{"compound": "a free-standing (111) film of 8 cation layers cut from polar orthorhombic (Pca21) Hf0.5Zr0.5O2", "system": "polar axis c, Hf and Zr in alternate planes, with 1 × (F⁻ added on the positive face and O replaced by F on the negative face) per 45 Å² cell", "method": "r2SCAN+rVV10", "remark": "not checked against measurements", "effective co-ordination number of cation layer 7, counting inwards from the face with positive bound polarisation charge": 6.8, "effective co-ordination number of cation layer 8, counting inwards from the face with positive bound polarisation charge": 5.9}
{"compound": "freestanding ZrO2 membrane with (101) faces and 8 cation layers, derived from the polar oIII polymorph (Pca2_1)", "system": "polar axis c, with 1 × (OH⁻ added on the positive face and H⁺ added on the negative face) per 37 Å² cell", "method": "r2SCAN+rVV10", "remark": "not checked against measurements", "effective co-ordination number of cation layer 7, counting inwards from the face with positive bound polarisation charge": 6.4, "effective co-ordination number of cation layer 8, counting inwards from the face with positive bound polarisation charge": 5.0}
{"compound": "a free-standing (-101) film of 8 cation layers cut from monoclinic (P21/c) HfO2", "system": "with 3 H2O taken up on each face per 35 Å² cell", "method": "r2SCAN+rVV10", "remark": "not checked against measurements; sensitive to the arrangement of H", "layer-resolved ECoN, cation layer 7 from the higher-E_vac surface": 6.6, "layer-resolved ECoN, cation layer 8 from the higher-E_vac surface": 6.6}